cubic SnTiBa2O6 (Fm-3m)
functional: HSEsol
remark: doubtful: it includes the strain energy of another functional's geometry
formation energy referenced to the Pm-3m phases of BaTiO3 and BaSnO3: -8.161 meV per atom